| crystal | space group | theory | remark | result | measured |
|---|---|---|---|---|---|
| La<sub>3</sub>TiAl<sub>2</sub>O<sub>9</sub> | P-3m1, trigonal | MACE-MPA-0 (machine-learned potential) | - | elastic modulus C<sub>44</sub> 97.74 GPa; Voigt-Reuss-Hill Poisson ratio ν<sub>VRH</sub> 0.273; isotropic aggregate V<sub>P</sub> 7.249 km/s; speed of sound (shear waves, polycrystal) 4.048 km/s; θ<sub>D</sub> from elastic constants 594.8 K | - |
| body-centered cubic Sr | - | r2SCAN+rVV10 | - | elastic modulus C<sub>44</sub> 10.83 GPa; Voigt-Reuss-Hill Poisson ratio ν<sub>VRH</sub> 0.321 | Sr (Fm-3m): Poisson's ratio 0.284 |
| Pb7S3SeTe3 | R3m | SevenNet-0 (machine-learned potential) | - | elastic modulus C<sub>44</sub> 32.49 GPa; Voigt-Reuss-Hill Poisson ratio ν<sub>VRH</sub> 0.299; isotropic aggregate V<sub>P</sub> 2.956 km/s; speed of sound (shear waves, polycrystal) 1.582 km/s; θ<sub>D</sub> from elastic constants 167.6 K | - |
| In<sub>7</sub>GaSe<sub>4</sub>S<sub>4</sub> | P3m1, trigonal | PET-MAD-S 1.6+D3(BJ) (machine-learned potential) | - | elastic modulus C<sub>44</sub> 9.80 GPa; Voigt-Reuss-Hill Poisson ratio ν<sub>VRH</sub> 0.276 | - |
| In<sub>4</sub>Al<sub>3</sub>NAs<sub>6</sub> | R3m, rhombohedral | PET-OMat-S (machine-learned potential) | - | elastic modulus C<sub>44</sub> 27.41 GPa; Voigt-Reuss-Hill Poisson ratio ν<sub>VRH</sub> 0.282; empirically estimated Vickers hardness 4.614 GPa; isotropic aggregate V<sub>P</sub> 4.587 km/s; speed of sound (shear waves, polycrystal) 2.528 km/s; θ<sub>D</sub> from elastic constants 287.2 K | - |
| Mg7In | P-6m2 | MACE-MPA-0 (machine-learned potential) | - | elastic modulus C<sub>44</sub> 16.37 GPa; Voigt-Reuss-Hill Poisson ratio ν<sub>VRH</sub> 0.298; isotropic aggregate V<sub>P</sub> 4.808 km/s; speed of sound (shear waves, polycrystal) 2.578 km/s; θ<sub>D</sub> from elastic constants 302.2 K | - |
| Hg3Mg3SSe5 | P3m1 | PET-MAD-S 1.6 (machine-learned potential) | - | elastic modulus C<sub>44</sub> 14.13 GPa; Voigt-Reuss-Hill Poisson ratio ν<sub>VRH</sub> 0.351; isotropic aggregate V<sub>P</sub> 3.532 km/s; speed of sound (shear waves, polycrystal) 1.694 km/s; θ<sub>D</sub> from elastic constants 187.9 K | - |
| Ag<sub>8</sub>Pb | I4/mmm, tetragonal | MACE-MPA-0 (machine-learned potential) | - | elastic modulus C<sub>44</sub> 28.08 GPa; Voigt-Reuss-Hill Poisson ratio ν<sub>VRH</sub> 0.377; isotropic aggregate V<sub>P</sub> 2.946 km/s; speed of sound (shear waves, polycrystal) 1.311 km/s; θ<sub>D</sub> from elastic constants 164.6 K | - |
| Nb5Ni2 | I4/mmm | MACE-MPA-0 (machine-learned potential) | - | elastic modulus C<sub>44</sub> 40.40 GPa; Voigt-Reuss-Hill Poisson ratio ν<sub>VRH</sub> 0.366; isotropic aggregate V<sub>P</sub> 5.399 km/s; speed of sound (shear waves, polycrystal) 2.479 km/s; θ<sub>D</sub> from elastic constants 329.1 K | - |
| La<sub>4</sub>ZrN<sub>5</sub> | I4/m, tetragonal | PET-OMAD-S (machine-learned potential) | - | elastic modulus C<sub>44</sub> 33.28 GPa; Voigt-Reuss-Hill Poisson ratio ν<sub>VRH</sub> 0.391; isotropic aggregate V<sub>P</sub> 5.136 km/s; speed of sound (shear waves, polycrystal) 2.173 km/s; θ<sub>D</sub> from elastic constants 285.9 K | - |
| Cr<sub>3</sub>Pt<sub>4</sub>Cu | P4/mmm, tetragonal | SevenNet-l3i5 (machine-learned potential) | not the ground state | elastic modulus C<sub>44</sub> 98.73 GPa; Voigt-Reuss-Hill Poisson ratio ν<sub>VRH</sub> 0.291; isotropic aggregate V<sub>P</sub> 4.203 km/s; speed of sound (shear waves, polycrystal) 2.281 km/s; θ<sub>D</sub> from elastic constants 315.7 K | - |
| RhCo<sub>2</sub>Ru<sub>2</sub>Al<sub>5</sub> | P4/mmm, tetragonal | MACE-MPA-0 (machine-learned potential) | - | elastic modulus C<sub>44</sub> 119.0 GPa; Voigt-Reuss-Hill Poisson ratio ν<sub>VRH</sub> 0.251; isotropic aggregate V<sub>P</sub> 6.889 km/s; speed of sound (shear waves, polycrystal) 3.973 km/s; θ<sub>D</sub> from elastic constants 560.9 K | - |
| InGa<sub>4</sub>AlN<sub>6</sub> | P3, trigonal | GFN1-xTB (tight binding) | - | elastic modulus C<sub>44</sub> 36.99 GPa; Voigt-Reuss-Hill Poisson ratio ν<sub>VRH</sub> 0.292; empirically estimated Vickers hardness 6.940 GPa; isotropic aggregate V<sub>P</sub> 5.489 km/s; speed of sound (shear waves, polycrystal) 2.973 km/s; θ<sub>D</sub> from elastic constants 415.5 K | - |
| KCaHgSb | P-43m, cubic | r2SCAN meta-GGA | - | elastic modulus C<sub>44</sub> 17.56 GPa; Voigt-Reuss-Hill Poisson ratio ν<sub>VRH</sub> 0.217; isotropic aggregate V<sub>P</sub> 3.119 km/s; speed of sound (shear waves, polycrystal) 1.876 km/s; θ<sub>D</sub> from elastic constants 195.8 K | - |
| BaTaAs<sub>2</sub> | P6<sub>3</sub>/mmc, hexagonal | SevenNet-l3i5 (machine-learned potential) | - | elastic modulus C<sub>44</sub> 44.27 GPa; Voigt-Reuss-Hill Poisson ratio ν<sub>VRH</sub> 0.326; isotropic aggregate V<sub>P</sub> 3.636 km/s; speed of sound (shear waves, polycrystal) 1.848 km/s; θ<sub>D</sub> from elastic constants 209.5 K | - |
| Cd<sub>5</sub>Hg<sub>2</sub>Te<sub>7</sub> | R3m, rhombohedral | PET-OMat-S (machine-learned potential) | - | elastic modulus C<sub>44</sub> 11.24 GPa; Voigt-Reuss-Hill Poisson ratio ν<sub>VRH</sub> 0.328; isotropic aggregate V<sub>P</sub> 2.907 km/s; speed of sound (shear waves, polycrystal) 1.470 km/s; θ<sub>D</sub> from elastic constants 147.8 K | - |